DFT results

When Ti5Si2Bi2 (No. 64) is calculated with DFT (r2SCAN), the interband imaginary permittivity ε″ at 3 eV is 14 and the interband imaginary permittivity ε″ at 5 eV is 11.

We ran DFT (r2SCAN) on Sc4PtAl3 (No. 123) and found that its interband imaginary permittivity ε″ at 3 eV is 12 and its interband imaginary permittivity ε″ at 5 eV is 9.2.

We ran DFT (r2SCAN) on TmNiGe3 (Cmmm) and found that its interband imaginary permittivity ε″ at 0.5 eV is 31, its interband imaginary permittivity ε″ at 0.75 eV is 27, its interband imaginary permittivity ε″ at 1 eV is 22, its interband imaginary permittivity ε″ at 1.25 eV is 26, its interband imaginary permittivity ε″ at 1.5 eV is 25 and its interband imaginary permittivity ε″ at 2 eV is 21.

We ran DFT (r2SCAN) on FeRh4Zn2Ga (No. 123) and found that its interband imaginary permittivity ε″ at 3 eV is 15 and its interband imaginary permittivity ε″ at 5 eV is 6.0.

We ran DFT (r2SCAN) on Rh2NbIn (No. 225) and found that its interband imaginary permittivity ε″ at 3 eV is 33 and its interband imaginary permittivity ε″ at 5 eV is 10.

When YAg2Sn2 (No. 139) is calculated with DFT (r2SCAN), the interband imaginary permittivity ε″ at 3 eV is 12 and the interband imaginary permittivity ε″ at 5 eV is 6.8.

We ran DFT (r2SCAN) on HfAl7 (Fm-3m) and found that its interband imaginary permittivity ε″ at 3 eV is 17 and its interband imaginary permittivity ε″ at 5 eV is 6.7.

When Pd4CuAg4 (No. 139) is calculated with DFT (r2SCAN), the interband imaginary permittivity ε″ at 0.5 eV is 24, the interband imaginary permittivity ε″ at 0.75 eV is 19, the interband imaginary permittivity ε″ at 1 eV is 18, the interband imaginary permittivity ε″ at 1.25 eV is 21, the interband imaginary permittivity ε″ at 1.5 eV is 20 and the interband imaginary permittivity ε″ at 2 eV is 14.

When CrRhAs (No. 189) is calculated with DFT (r2SCAN), the interband imaginary permittivity ε″ at 3 eV is 14 and the interband imaginary permittivity ε″ at 5 eV is 7.6.

When AcSnH (No. 63) is calculated with DFT (r2SCAN), the interband imaginary permittivity ε″ at 3 eV is 16 and the interband imaginary permittivity ε″ at 5 eV is 6.1.

We ran DFT (r2SCAN) on Mg4PtAg3 (No. 123) and found that its interband imaginary permittivity ε″ at 3 eV is 5.2 and its interband imaginary permittivity ε″ at 5 eV is 3.7.

When HfIrPdGa (No. 216) is calculated with DFT (r2SCAN), the interband imaginary permittivity ε″ at 0.5 eV is 48, the interband imaginary permittivity ε″ at 0.75 eV is 61, the interband imaginary permittivity ε″ at 1 eV is 41, the interband imaginary permittivity ε″ at 1.25 eV is 10, the interband imaginary permittivity ε″ at 1.5 eV is 12 and the interband imaginary permittivity ε″ at 2 eV is 9.5.

When NbRhGa (P63/mmc) is calculated with DFT (r2SCAN), the interband imaginary permittivity ε″ at 3 eV is 16 and the interband imaginary permittivity ε″ at 5 eV is 12.

We ran DFT (r2SCAN) on Sr4GeP (No. 123) and found that its interband imaginary permittivity ε″ at 3 eV is 9.1 and its interband imaginary permittivity ε″ at 5 eV is 6.0.

We ran DFT (r2SCAN) on Ca3Pd2Sn7 (No. 65) and found that its interband imaginary permittivity ε″ at 3 eV is 15 and its interband imaginary permittivity ε″ at 5 eV is 5.6.

When Fe3Co4Ir (No. 123) is calculated with DFT (r2SCAN), the interband imaginary permittivity ε″ at 3 eV is 21 and the interband imaginary permittivity ε″ at 5 eV is 5.6.

We ran DFT (r2SCAN) on NbCuZnGa (No. 47) and found that its interband imaginary permittivity ε″ at 0.5 eV is 22, its interband imaginary permittivity ε″ at 0.75 eV is 23, its interband imaginary permittivity ε″ at 1 eV is 22, its interband imaginary permittivity ε″ at 1.25 eV is 17, its interband imaginary permittivity ε″ at 1.5 eV is 13 and its interband imaginary permittivity ε″ at 2 eV is 12.

We ran DFT (r2SCAN) on Au6Ga2Sb (No. 12) and found that its interband imaginary permittivity ε″ at 3 eV is 8.6 and its interband imaginary permittivity ε″ at 5 eV is 5.3.

We ran DFT (r2SCAN) on Ho3Ni6Si2 (No. 229) and found that its interband imaginary permittivity ε″ at 0.5 eV is 87, its interband imaginary permittivity ε″ at 0.75 eV is 61, its interband imaginary permittivity ε″ at 1 eV is 28, its interband imaginary permittivity ε″ at 1.25 eV is 22, its interband imaginary permittivity ε″ at 1.5 eV is 35 and its interband imaginary permittivity ε″ at 2 eV is 27.

We ran DFT (r2SCAN) on CaCu4In8 (No. 139) and found that its interband imaginary permittivity ε″ at 3 eV is 9.5 and its interband imaginary permittivity ε″ at 5 eV is 4.1.

We ran DFT (r2SCAN) on SrMgAgAu2 (No. 119) and found that its interband imaginary permittivity ε″ at 0.5 eV is 84, its interband imaginary permittivity ε″ at 0.75 eV is 57, its interband imaginary permittivity ε″ at 1 eV is 25, its interband imaginary permittivity ε″ at 1.25 eV is 14, its interband imaginary permittivity ε″ at 1.5 eV is 11 and its interband imaginary permittivity ε″ at 2 eV is 9.1.

When YScCu2As4 (P4mm) is calculated with DFT (r2SCAN), the interband imaginary permittivity ε″ at 3 eV is 15 and the interband imaginary permittivity ε″ at 5 eV is 8.6.

We ran DFT (r2SCAN) on Hf2PbC (No. 194) and found that its interband imaginary permittivity ε″ at 0.5 eV is 33, its interband imaginary permittivity ε″ at 0.75 eV is 29, its interband imaginary permittivity ε″ at 1 eV is 27, its interband imaginary permittivity ε″ at 1.25 eV is 18, its interband imaginary permittivity ε″ at 1.5 eV is 15 and its interband imaginary permittivity ε″ at 2 eV is 15.

When BaMgTl (P4/nmm) is calculated with DFT (r2SCAN), the interband imaginary permittivity ε″ at 3 eV is 13 and the interband imaginary permittivity ε″ at 5 eV is 3.6.